{"compound": "BaAu2Ga2", "space_group": "I4/mmm", "method": "MS0", "density of states within about 0.4 eV of the Fermi level [states/eV per atom]": 0.497}
{"compound": "trigonal Ta3Nb2VC6 (tantalum niobium vanadium carbide)", "space_group": "P3m1, No. 156", "method": "PBEsol", "density of states within about 0.4 eV of the Fermi level [states/eV per atom]": 0.365}
{"compound": "orthorhombic Pd-Cu-Sn compound Pd5CuSn2", "space_group": "Pbam, No. 55", "system": "neutral N interstitial, 32-atom host supercell", "method": "LDA", "density of states within about 0.4 eV of the Fermi level [states/eV per atom]": 0.360}
{"compound": "Sc2IrCuAl4", "space_group": "Pm", "method": "LDA", "density of states within about 0.4 eV of the Fermi level [states/eV per atom]": 0.454}
{"compound": "Au6AgSn5", "space_group": "Pm", "system": "Mg substituting for Ag, 1 in 4", "method": "r²SCAN", "density of states within about 0.4 eV of the Fermi level [states/eV per atom]": 0.346}
{"compound": "tetragonal Zr-Ru-Ga compound Zr3Ru4Ga", "space_group": "P4/mmm, No. 123", "system": "neutral Ga-on-Zr antisite defect (8-fold site), 32-atom host supercell", "method": "MS1", "density of states within about 0.4 eV of the Fermi level [states/eV per atom]": 0.331}
{"compound": "triclinic Ba4Sb3As", "space_group": "P1, No. 1", "method": "PBEsol", "density of states within about 0.4 eV of the Fermi level [states/eV per atom]": 0.322, "energy of mixing from BaSb and BaAs in the C2/m structure [meV/atom]": 15.22}
{"compound": "orthorhombic Sr-Au-Cu-Ga compound Sr2Au3CuGa4", "space_group": "C222, No. 21", "method": "HSE06", "density of states within about 0.4 eV of the Fermi level [states/eV per atom]": 0.387}
{"compound": "tetragonal Ba-Cu-Zn compound Ba2CuZn7", "space_group": "P-4m2, No. 115", "system": "Ga at the Zn position (site 2 of 5), 14.3% Ga-doped", "method": "HSE12s", "density of states within about 0.4 eV of the Fermi level [states/eV per atom]": 0.526}
{"compound": "Ti2ZrMoSe8 (titanium zirconium molybdenum selenide)", "system": "2D slab", "method": "LDA", "density of states within about 0.4 eV of the Fermi level [states/eV per atom]": 0.499, "spin polarisation near the Fermi level [%]": 10.94, "largest spin moment on one atom [μB]": 1.012}
{"compound": "trigonal platinum dibismuthide", "space_group": "P-3m1, No. 164", "method": "HSE06", "density of states within about 0.4 eV of the Fermi level [states/eV per atom]": 0.492}
{"compound": "SrPdTe", "space_group": "P-6m2", "method": "optB88-vdW", "density of states within about 0.4 eV of the Fermi level [states/eV per atom]": 0.174}
{"compound": "HfGa2-type TiAl2", "system": "Sn at the Ti position, site fraction 1/8", "method": "r2SCAN+SOC", "density of states within about 0.4 eV of the Fermi level [states/eV per atom]": 0.489}
{"compound": "A15 Nb3Si", "space_group": "Pm-3n, No. 223", "system": "Co at the Nb position, site fraction 1/24", "method": "PBEsol", "density of states within about 0.4 eV of the Fermi level [states/eV per atom]": 0.925}
{"compound": "tetragonal ScRu2P2 (scandium ruthenium phosphide)", "space_group": "I4/mmm, No. 139", "system": "neutral Ar interstitial, 25-atom host supercell", "method": "optB86b-vdW", "density of states within about 0.4 eV of the Fermi level [states/eV per atom]": 0.392}
{"compound": "Fe4CoPdNi2", "space_group": "Pm", "system": "neutral Pd vacancy (next to 2 Co, 8 Fe and 3 Pd), 48-atom cell", "method": "vdW-DF2", "density of states within about 0.4 eV of the Fermi level [states/eV per atom]": 0.956, "spin polarisation near the Fermi level [%]": -47.66, "net spin moment of the cell [μB]": 81.69, "largest spin moment on one atom [μB]": 2.695}
{"compound": "tetragonal Pt-In-Bi compound Pt5InBi", "space_group": "P4/mmm, No. 123", "system": "neutral Pt vacancy (10-fold site), 28-atom host supercell", "method": "PBEsol", "density of states within about 0.4 eV of the Fermi level [states/eV per atom]": 0.416}
{"compound": "rhombohedral Zr4C2NO", "space_group": "R-3m, No. 166", "system": "neutral H interstitial, 32-atom host supercell", "method": "HSE06", "density of states within about 0.4 eV of the Fermi level [states/eV per atom]": 0.247}
{"compound": "GeSi7", "space_group": "R-3m", "system": "Sb substituting for Si (next to 6 Si), 1 in 28", "method": "optB88-vdW", "density of states within about 0.4 eV of the Fermi level [states/eV per atom]": 0.455}
{"compound": "Ca6Ag16N", "space_group": "Im-3m", "system": "neutral Ag vacancy (12-fold site), 46-atom cell", "method": "PBEsol", "density of states within about 0.4 eV of the Fermi level [states/eV per atom]": 0.374}
{"compound": "tetragonal Mn6SiGeC2", "space_group": "I-42m, No. 121", "method": "PBEsol", "remark": "doubtful", "density of states within about 0.4 eV of the Fermi level [states/eV per atom]": 0.671, "spin polarisation near the Fermi level [%]": 0.64, "largest spin moment on one atom [μB]": 1.507, "energy of mixing from Mn3GeC and Mn3SiC in the I4/mcm structure [meV/atom]": 2.234}
{"compound": "LaCo2", "space_group": "Fd-3m", "system": "Rh substituting for Co, 6.25% Rh", "method": "r²SCAN", "density of states within about 0.4 eV of the Fermi level [states/eV per atom]": 0.902, "spin polarisation near the Fermi level [%]": -50.53, "net spin moment of the cell [μB]": 12.66, "largest spin moment on one atom [μB]": 1.292}
{"compound": "tetragonal LaIr2Ge (lanthanum iridium germanide)", "space_group": "I4_1/amd, No. 141", "method": "MS1", "density of states within about 0.4 eV of the Fermi level [states/eV per atom]": 0.415}
{"compound": "orthorhombic Ca2Mg2CuSe5 (calcium magnesium copper selenide)", "space_group": "Imm2, No. 44", "method": "r²SCAN", "density of states within about 0.4 eV of the Fermi level [states/eV per atom]": 0.382}
{"compound": "trigonal TiTaSi (titanium tantalum silicide)", "space_group": "P31m, No. 157", "system": "neutral Ti-on-Ta antisite defect, 27-atom host supercell", "method": "LDA", "density of states within about 0.4 eV of the Fermi level [states/eV per atom]": 0.757}
{"compound": "cubic Ra2YOsO6 (radium yttrium osmium oxide)", "space_group": "Fm-3m, No. 225", "method": "PBEsol", "remark": "not the ground state; doubtful: the moment doesn't fit the electron count, so bands are partly filled on this k-mesh", "density of states within about 0.4 eV of the Fermi level [states/eV per atom]": 0.298, "spin polarisation near the Fermi level [%]": 38.34, "largest spin moment on one atom [μB]": 1.357}
{"compound": "Mn5Si3-type Zr5Si3", "space_group": "P6_3/mcm, No. 193", "method": "rev-vdW-DF2", "density of states within about 0.4 eV of the Fermi level [states/eV per atom]": 0.531}
{"compound": "copper aluminate spinel", "method": "SOGGA", "density of states within about 0.4 eV of the Fermi level [states/eV per atom]": 0.484, "spin polarisation near the Fermi level [%]": -69.72, "largest spin moment on one atom [μB]": 0.638}
{"compound": "trigonal Ag-Cu-Al compound Ag2Cu5Al5", "space_group": "P3m1, No. 156", "system": "Ni at the Ag position (next to 9 Ag and 3 Cu), site fraction 1/8", "method": "r²SCAN", "density of states within about 0.4 eV of the Fermi level [states/eV per atom]": 0.321}
{"compound": "cubic Cu6BiO8 (copper bismuth oxide)", "space_group": "Fm-3m, No. 225", "system": "neutral O interstitial, 30-atom host supercell", "method": "r2SCAN+D3(BJ)", "density of states within about 0.4 eV of the Fermi level [states/eV per atom]": 0.587}
{"compound": "hexagonal Zr5Sb3S", "space_group": "P6_3/mcm, No. 193", "system": "Pb at the Sb position, site fraction 1/12", "method": "N12", "density of states within about 0.4 eV of the Fermi level [states/eV per atom]": 0.548}
{"compound": "hexagonal Sr-Al-Sn compound Sr5Al5Sn", "space_group": "P-6m2, No. 187", "system": "neutral Sr vacancy (16-fold site), 44-atom host supercell", "method": "HSE06", "density of states within about 0.4 eV of the Fermi level [states/eV per atom]": 0.382}